Simulation summary

rev-vdW-DF2 run on an adlayer of CHC on Ru(10-11), 0.93 nm² cell finished: work function at an adsorbate density of 4.3 nm⁻² = 4.40 eV, average Bader charge per adsorbate at a coverage of 4.3 nm⁻² = -0.73 e, work function at an adsorbate density of 5.4 nm⁻² = 4.32 eV, average Bader charge per adsorbate at a coverage of 5.4 nm⁻² = -0.68 e, work function at an adsorbate density of 6.5 nm⁻² = 4.09 eV, average Bader charge per adsorbate at a coverage of 6.5 nm⁻² = -0.62 e
PBE0-D3(BJ)/SMD//B3LYP-D4 with 12 explicit outer waters run on aqueous half-reaction [Ru(C3H4N2)(H2O)5]³⁺ + e⁻ ⇌ [Ru(C3H4N2)(H2O)5]²⁺, ligand, in any protonation state: pyrazole (remark: the method's mean absolute error on like measurements is 0.19 V) finished: E⁰ vs. standard hydrogen electrode = 0.24 V
r2SCAN run on MoSi2 (I4/mmm), C11b structure, in compression along [110], other stresses relaxed (remark: past the first instability in r2SCAN) finished: energy increase ΔE over the unstrained state at 16% compressive strain = 636.7 meV/atom, energy increase ΔE over the unstrained state at 18% compressive strain = 810.2 meV/atom, energy increase ΔE over the unstrained state at 19% compressive strain = 898.9 meV/atom, energy increase ΔE over the unstrained state at 20% compressive strain = 984.4 meV/atom
transition-state theory on optB88-vdW//r²SCAN+rVV10 run on bare TiN(100), reaction Ru(tmm)(CO)3 → Ru(tmm)(CO)2* + CO* (Ru(tmm)(CO)3 = tricarbonyl(trimethylenemethane)ruthenium) at a full inhibitor layer of trichloro(propyl)silane (bound by Si(nPr)Cl3 → SiC3H7Cl2* + Cl*; 1.7 per nm²), less one molecule per cell,, 1.78 nm² cell, gas at 10 Pa (remark: not checked against measurements; a by-product's leaving isn't counted; from a constrained structure, not a true saddle; its electronic state is in doubt; the product can fall back, so it assumes a further step that takes 1 s; with estimated vibrations) finished: base-10 logarithm of the per-site net rate in s⁻¹ at 150 °C, assuming no competing reactions = -3.5, base-10 logarithm of the per-site net rate in s⁻¹ at 250 °C, assuming no competing reactions = -4.9, base-10 logarithm of the per-site net rate in s⁻¹ at 350 °C, assuming no competing reactions = -6.2
transition-state theory on rev-vdW-DF2//r²SCAN+rVV10 run on amorphous SiO2 with 4.1 Si-CH3 per nm², reaction MoOCl4 → MoOCl3* + Cl* (opening one of the surface's Si-O bonds), 1.45 nm² cell, gas at 10 Pa (remark: this method missed its lab check on sticking probabilities; a higher saddle may lie on the way; may include the release of crowding strain; one patch of a glass that a learned potential made; the product can fall back, so it assumes a further step that takes 1 s; the slab may have a lower form; with estimated vibrations) finished: base-10 logarithm of the per-site net rate in s⁻¹ at 150 °C, assuming no competing reactions = -20.1, base-10 logarithm of the per-site net rate in s⁻¹ at 250 °C, assuming no competing reactions = -18.8, base-10 logarithm of the per-site net rate in s⁻¹ at 350 °C, assuming no competing reactions = -17.9, base-10 logarithm of the per-site net rate in s⁻¹ at 450 °C, assuming no competing reactions = -17.2
r²SCAN+rVV10//rev-vdW-DF2 run on the reaction MoOF3* → MoF3* + O* on Mo(111) (remark: the same calculation in rev-vdW-DF2 missed its lab check) finished: activation energy from the adsorbed reactant = 0.82 eV
HSE06-D3(BJ)//r²SCAN+rVV10 run on Cu2O(100) with 5.6 bridging OH/nm² (model of native copper oxide), reaction aniline → NHPh* + H* (by N-H scission), surface cell area 1.43 nm² (remark: not checked against measurements) finished: reaction energy from the separated reactants to the adsorbed products = -1.00 eV
r²SCAN+rVV10 run on one Cs atom on suspended single-layer h-BN with a double vacancy, at its adsorption site (remark: this method missed its lab check) finished: out-of-plane distance from the centre plane of the sheet = 2.57 Å